Simulation summary

Ga3AlP4 (P-43m), Si on P's site, an ordered alloy, with the pure elements as reservoirs / r2SCAN with HSE06 band edges (remark: not checked against measurements) / formation energy with the Fermi level at midgap: 1.76 eV / most stable charge state with the Fermi level at midgap: -1 e
ZrSiO4 (I41/amd), Cd on Si's site, with the pure elements as reservoirs / r2SCAN with HSE06 band edges (remark: not converged with the cell's size; not checked against measurements) / formation energy with the Fermi level at midgap: 8.98 eV / most stable charge state with the Fermi level at midgap: -2 e
Zn4SeS3 (#215), Zr substituting for Zn, ordered alloy, chemical potentials referenced to the elemental phases / HSE06 hybrid DFT (remark: a hybrid suits this metal reservoir poorly; not checked against measurements) / formation energy with the Fermi level at midgap: 0.08 eV / most stable charge state with the Fermi level at midgap: 2 e / defect formation energy at the valence band maximum (q = +2): -2.95 eV / defect formation energy at the valence band maximum (q = +1): -1.38 eV / defect formation energy at the valence band maximum (q = 0): 1.20 eV
zinc-blende ZnS (#216), Mn interstitial defect, atoms exchanged with reservoirs of the pure elements / r2SCAN with HSE06 band edges (remark: a lower state may be missing; not checked against measurements) / formation energy with the Fermi level at midgap: 1.48 eV / most stable charge state with the Fermi level at midgap: 2 e
rock-salt PbSe (#225), P substituting for Se, atoms exchanged with reservoirs of the pure elements / rev-vdW-DF2 with HSE06 band edges (remark: not checked against measurements) / formation energy with the Fermi level at midgap: 1.35 eV / most stable charge state with the Fermi level at midgap: -1 e
MgAl2O4 spinel (Fd-3m), K on Mg's site, with the pure elements as reservoirs / HSE06 hybrid DFT (remark: not checked against measurements) / formation energy with the Fermi level at midgap: 5.82 eV / most stable charge state with the Fermi level at midgap: -1 e / defect formation energy at the valence band maximum (q = +3): 6.54 eV / defect formation energy at the valence band maximum (q = +2): 6.57 eV / defect formation energy at the valence band maximum (q = +1): 6.99 eV / defect formation energy at the valence band maximum (q = 0): 7.96 eV
orthorhombic Sb2Se3 (Pnma), interstitial B, with the pure elements as reservoirs / HSE06 hybrid DFT (remark: a lower state may be missing; not checked against measurements) / formation energy with the Fermi level at midgap: 0.84 eV / most stable charge state with the Fermi level at midgap: 1 e / defect formation energy at the valence band maximum (q = +3): -0.92 eV / defect formation energy at the valence band maximum (q = +1): 0.12 eV / defect formation energy at the valence band maximum (q = -1): 2.69 eV
GeSi3 (#115), Ce substituting for Ge, ordered alloy, chemical potentials referenced to the elemental phases / r2SCAN with HSE06 band edges (remark: not converged with the cell's size; not checked against measurements) / formation energy with the Fermi level at midgap: 2.45 eV / most stable charge state with the Fermi level at midgap: 1 e